DFT results

HfZr2NiPd3As4 [Pm, #6]
functional: r2SCAN meta-GGA
formation energy: -0.88 eV/atom